Formula  Symmetry  Case  Theory  Remark  E_f [eV]
tetragonal ordered Mg₀.₅Cd₀.₂₅Zn₀.₂₅O  P4mm  neutral Zn-site vacancy (V_Zn), relative to the pure elements, supercell of 32 atoms  DFT (PBE)  -  3.41
C1b AuMnSn  -  neutral Au-site vacancy (V_Au), relative to the pure elements, supercell of 24 atoms  MACE-MPA-0 (machine-learned potential)  -  1.17
K2TaNbO6  P4/mmm  neutral H interstitial, 40-atom cell, from the pure elements  r2SCAN meta-GGA  doubtful  3.44
trigonal ordered TiS₀.₅Se₁.₅  P3m1  neutral H interstitial (Hᵢ), relative to the pure elements, supercell of 24 atoms  PBE+D3(BJ)  -  0.69
vacancy-ordered double perovskite cesium hexaiodostannate  -  neutral Sn-on-I antisite defect (Sn_I), relative to the pure elements, supercell of 36 atoms  MACE-MPA-0 (machine-learned potential)  -  0.42
trigonal Cu₂GaScO₄  P-3m1  neutral Sc-site vacancy (V_Sc), relative to the pure elements, supercell of 32 atoms  MACE-MPA-0 (machine-learned potential)  -  9.61
orthorhombic ordered Sn₀.₇₅Ge₀.₂₅O₂  Cmmm  neutral H interstitial (Hᵢ), relative to the pure elements, supercell of 24 atoms  MACE-MPA-0 (machine-learned potential)  -  0.03
tetragonal lithium zinc thiophosphate  I-4  neutral Li self-interstitial (Liᵢ), relative to the pure elements, supercell of 35 atoms  MACE-MPA-0 (machine-learned potential)  -  -1.71